First-principles data

[Boltzmann equation in r2SCAN, with Sn's mass set to 5.2] Sn₂TiO₄ (space group P4₂/mbc), temperature: 300, mass of: Sn, mass: 5.2: directionally averaged κ_L at 300 K from the r2SCAN phonon BTE with one element's mass altered = 5.34 W m-1 K-1, lattice thermal conductivity along the most conductive direction at 300 K (BTE, r2SCAN, atomic mass of one element changed) = 8.72 W m-1 K-1, lattice thermal conductivity along the least conductive direction at 300 K (BTE, r2SCAN, one element's atomic mass modified) = 3.65 W m-1 K-1, ratio of κ_ph along the most conductive direction to that along the least conductive at 300 K with one element assigned a different mass (Boltzmann transport, r²SCAN meta-GGA) = 2.39, mean phonon thermal conductivity of the isotopically pure crystal at 300 K from the Boltzmann transport equation in r2SCAN, with the mass of one element altered = 5.39 W m-1 K-1, average phonon linewidth-to-frequency ratio at 300 K from the r2SCAN Boltzmann transport equation with the mass of one element modified = 5.91 %
[Boltzmann equation in r2SCAN+rVV10, with S's mass set to 79] β-GaS, temperature: 300, mass of: S, mass: 79.0: directionally averaged κ_L at 300 K from the r2SCAN phonon BTE with one element's mass altered = 23.53 W m-1 K-1, lattice thermal conductivity along the most conductive direction at 300 K (BTE, r2SCAN, atomic mass of one element changed) = 34.21 W m-1 K-1, lattice thermal conductivity along the least conductive direction at 300 K (BTE, r2SCAN, one element's atomic mass modified) = 2.17 W m-1 K-1, ratio of κ_ph along the most conductive direction to that along the least conductive at 300 K with one element assigned a different mass (Boltzmann transport, r²SCAN meta-GGA) = 15.75, mean phonon thermal conductivity of the isotopically pure crystal at 300 K from the Boltzmann transport equation in r2SCAN, with the mass of one element altered = 24.49 W m-1 K-1, average phonon linewidth-to-frequency ratio at 300 K from the r2SCAN Boltzmann transport equation with the mass of one element modified = 0.60 %
[Boltzmann equation in r2SCAN, with Nb's mass set to 180.9] sulvanite Cu3NbS4 (space group P-43m), temperature: 300, mass of: Nb, mass: 180.9: directionally averaged κ_L at 300 K from the r2SCAN phonon BTE with one element's mass altered = 4.92 W m-1 K-1, lattice thermal conductivity along the most conductive direction at 300 K (BTE, r2SCAN, atomic mass of one element changed) = 4.92 W m-1 K-1, lattice thermal conductivity along the least conductive direction at 300 K (BTE, r2SCAN, one element's atomic mass modified) = 4.92 W m-1 K-1, ratio of κ_ph along the most conductive direction to that along the least conductive at 300 K with one element assigned a different mass (Boltzmann transport, r²SCAN meta-GGA) = 1.00, mean phonon thermal conductivity of the isotopically pure crystal at 300 K from the Boltzmann transport equation in r2SCAN, with the mass of one element altered = 4.96 W m-1 K-1, average phonon linewidth-to-frequency ratio at 300 K from the r2SCAN Boltzmann transport equation with the mass of one element modified = 2.33 %
[Boltzmann equation in r2SCAN+rVV10, with Li's mass set to 107.9] chalcopyrite GaLiTe₂, temperature: 300, grain: 20, mass of: Li, mass: 107.9: directionally averaged κ_L at 300 K from the r2SCAN phonon BTE with one element's mass altered = 2.67 W m-1 K-1, lattice thermal conductivity along the most conductive direction at 300 K (BTE, r2SCAN, atomic mass of one element changed) = 3.01 W m-1 K-1, lattice thermal conductivity along the least conductive direction at 300 K (BTE, r2SCAN, one element's atomic mass modified) = 2.50 W m-1 K-1, ratio of κ_ph along the most conductive direction to that along the least conductive at 300 K with one element assigned a different mass (Boltzmann transport, r²SCAN meta-GGA) = 1.21, mean phonon thermal conductivity of the isotopically pure crystal at 300 K from the Boltzmann transport equation in r2SCAN, with the mass of one element altered = 2.73 W m-1 K-1, average phonon linewidth-to-frequency ratio at 300 K from the r2SCAN Boltzmann transport equation with the mass of one element modified = 1.55 %
[Boltzmann equation in r2SCAN+rVV10, with Cd's mass set to 24.3] Mg2CdSe3 (space group Cc), temperature: 300, mass of: Cd, mass: 24.3: directionally averaged κ_L at 300 K from the r2SCAN phonon BTE with one element's mass altered = 12.37 W m-1 K-1, lattice thermal conductivity along the most conductive direction at 300 K (BTE, r2SCAN, atomic mass of one element changed) = 12.90 W m-1 K-1, lattice thermal conductivity along the least conductive direction at 300 K (BTE, r2SCAN, one element's atomic mass modified) = 11.80 W m-1 K-1, ratio of κ_ph along the most conductive direction to that along the least conductive at 300 K with one element assigned a different mass (Boltzmann transport, r²SCAN meta-GGA) = 1.09, mean phonon thermal conductivity of the isotopically pure crystal at 300 K from the Boltzmann transport equation in r2SCAN, with the mass of one element altered = 12.89 W m-1 K-1, average phonon linewidth-to-frequency ratio at 300 K from the r2SCAN Boltzmann transport equation with the mass of one element modified = 0.90 %
[Boltzmann equation in r2SCAN, with Ag's mass set to 59] 2H delafossite CoAgO₂, temperature: 300, mass of: Ag, mass: 59.0: directionally averaged κ_L at 300 K from the r2SCAN phonon BTE with one element's mass altered = 78.15 W m-1 K-1, lattice thermal conductivity along the most conductive direction at 300 K (BTE, r2SCAN, atomic mass of one element changed) = 93.90 W m-1 K-1, lattice thermal conductivity along the least conductive direction at 300 K (BTE, r2SCAN, one element's atomic mass modified) = 46.64 W m-1 K-1, ratio of κ_ph along the most conductive direction to that along the least conductive at 300 K with one element assigned a different mass (Boltzmann transport, r²SCAN meta-GGA) = 2.01, mean phonon thermal conductivity of the isotopically pure crystal at 300 K from the Boltzmann transport equation in r2SCAN, with the mass of one element altered = 79.27 W m-1 K-1, average phonon linewidth-to-frequency ratio at 300 K from the r2SCAN Boltzmann transport equation with the mass of one element modified = 0.43 %
[Boltzmann equation in r2SCAN, with Ag's mass set to 24.3] wurtzite-kesterite ZnAg₂SiS₄, temperature: 300, mass of: Ag, mass: 24.3: directionally averaged κ_L at 300 K from the r2SCAN phonon BTE with one element's mass altered = 1.44 W m-1 K-1, lattice thermal conductivity along the most conductive direction at 300 K (BTE, r2SCAN, atomic mass of one element changed) = 1.58 W m-1 K-1, lattice thermal conductivity along the least conductive direction at 300 K (BTE, r2SCAN, one element's atomic mass modified) = 1.37 W m-1 K-1, ratio of κ_ph along the most conductive direction to that along the least conductive at 300 K with one element assigned a different mass (Boltzmann transport, r²SCAN meta-GGA) = 1.16, mean phonon thermal conductivity of the isotopically pure crystal at 300 K from the Boltzmann transport equation in r2SCAN, with the mass of one element altered = 1.45 W m-1 K-1, average phonon linewidth-to-frequency ratio at 300 K from the r2SCAN Boltzmann transport equation with the mass of one element modified = 5.35 %
[Boltzmann equation in r2SCAN, with Mg's mass set to 65.4] ordered MgTe₀.₅Se₀.₅ (space group R3m), temperature: 300, mass of: Mg, mass: 65.4: directionally averaged κ_L at 300 K from the r2SCAN phonon BTE with one element's mass altered = 9.47 W m-1 K-1, lattice thermal conductivity along the most conductive direction at 300 K (BTE, r2SCAN, atomic mass of one element changed) = 9.98 W m-1 K-1, lattice thermal conductivity along the least conductive direction at 300 K (BTE, r2SCAN, one element's atomic mass modified) = 8.44 W m-1 K-1, ratio of κ_ph along the most conductive direction to that along the least conductive at 300 K with one element assigned a different mass (Boltzmann transport, r²SCAN meta-GGA) = 1.18, mean phonon thermal conductivity of the isotopically pure crystal at 300 K from the Boltzmann transport equation in r2SCAN, with the mass of one element altered = 9.89 W m-1 K-1, average phonon linewidth-to-frequency ratio at 300 K from the r2SCAN Boltzmann transport equation with the mass of one element modified = 0.92 %